Simulation summary

r2SCAN predicts that tetragonal BaGe3Mg4 in P4/mmm has an electrons per atom (filled shells, Ba 5p) of 6.0, a band centre from the Fermi level (filled shells, Ba 5p) of -13.79 eV, an electrons per atom (filled shells, Ge 4s) of 1.7, a band centre from the Fermi level (filled shells, Ge 4s) of -8.60 eV, an electrons per atom (filled shells, Ge 4p) of 4.2 and a band centre from the Fermi level (filled shells, Ge 4p) of -2.38 eV.

r2SCAN predicts that tetragonal As4Ba2MnPd3 in P-4m2 has an electrons per atom (filled shells, As 4s) of 1.7, a band centre from the Fermi level (filled shells, As 4s) of -10.96 eV, an electrons per atom (filled shells, As 4p) of 4.0 and a band centre from the Fermi level (filled shells, As 4p) of -3.12 eV.

r²SCAN+rVV10 predicts that triclinic C7H12N2O3 in P-1 has an electrons per atom (filled shells, C 2p) of 2.7, a band centre from the valence band top (filled shells, C 2p) of -5.35 eV, an electrons per atom (filled shells, H 1s) of 0.7, a band centre from the valence band top (filled shells, H 1s) of -5.96 eV, an electrons per atom (filled shells, O 2p) of 4.8 and a band centre from the valence band top (filled shells, O 2p) of -3.00 eV.

r2SCAN gives orthorhombic AsN4Ti6 in Cmcm an electrons per atom (filled shells, Ti 3d) of 2.7, a band centre from the Fermi level (filled shells, Ti 3d) of -3.12 eV, an electrons per atom (filled shells, As 4s) of 1.5, a band centre from the Fermi level (filled shells, As 4s) of -12.60 eV, an electrons per atom (filled shells, As 4p) of 3.8 and a band centre from the Fermi level (filled shells, As 4p) of -4.64 eV.

r2SCAN predicts that LaNiCuGa2 in P4/nmm has an electrons per atom (filled shells, Cu 3d) of 9.7, a band centre from the Fermi level (filled shells, Cu 3d) of -3.34 eV, an electrons per atom (filled shells, Ga 4s) of 1.2, a band centre from the Fermi level (filled shells, Ga 4s) of -6.46 eV, an electrons per atom (filled shells, Ga 4p) of 2.4 and a band centre from the Fermi level (filled shells, Ga 4p) of -2.62 eV.

r2SCAN gives rhombohedral C3NO4Sc8 in R-3m an electrons per atom (filled shells, N 2p) of 4.3 and a band centre from the Fermi level (filled shells, N 2p) of -4.02 eV.

r²SCAN+rVV10 gives trigonal MoS4Se2W2 in P3m1 an electrons per atom (filled shells, S 3p) of 4.3 and a band centre from the valence band top (filled shells, S 3p) of -4.14 eV.

r²SCAN+rVV10 predicts that Bi3Te2S in P-3m1 has an electrons per atom (filled shells, Bi 6s) of 1.9, a band centre from the Fermi level (filled shells, Bi 6s) of -11.30 eV, an electrons per atom (filled shells, Bi 6p) of 2.7, an electrons per atom (filled shells, Te 5s) of 1.9, a band centre from the Fermi level (filled shells, Te 5s) of -11.60 eV and an electrons per atom (filled shells, Te 5p) of 4.4.

r2SCAN predicts that monoclinic O6PtSnSr2 in P2_1/c has an electrons per atom (filled shells, Pt 5d) of 7.6, a band centre from the valence band top (filled shells, Pt 5d) of -3.74 eV, an electrons per atom (filled shells, Sn 5s) of 0.6, a band centre from the valence band top (filled shells, Sn 5s) of -7.73 eV, an electrons per atom (filled shells, Sn 5p) of 0.9 and a band centre from the valence band top (filled shells, Sn 5p) of -5.01 eV.

r²SCAN+U+rVV10 predicts that monoclinic Cl6CsKMn2 in C2/c has an electrons per atom (filled shells, Cl 3p) of 5.7 and a band centre from the valence band top (filled shells, Cl 3p) of -1.57 eV.

r2SCAN predicts that cubic LaLiO6SrTe in F-43m has an electrons per atom (filled shells, La 5d) of 1.1, a band centre from the valence band top (filled shells, La 5d) of -2.46 eV, an electrons per atom (filled shells, La 4f) of 0.2, a band centre from the valence band top (filled shells, La 4f) of -1.58 eV, an electrons per atom (filled shells, Te 5s) of 0.6 and a band centre from the valence band top (filled shells, Te 5s) of -8.75 eV.

r2SCAN predicts that tetragonal GaInTi2 in P4/mmm has an electrons per atom (filled shells, Ti 3d) of 2.9, a band centre from the Fermi level (filled shells, Ti 3d) of -1.32 eV, an electrons per atom (filled shells, In 5s) of 1.1, a band centre from the Fermi level (filled shells, In 5s) of -6.42 eV, an electrons per atom (filled shells, In 5p) of 2.4 and a band centre from the Fermi level (filled shells, In 5p) of -3.29 eV.